According to revTPSS, trigonal AlC<sub>2</sub>W (space group P3m1) has a calculated band gap E<sub>g</sub> of 0.0 eV.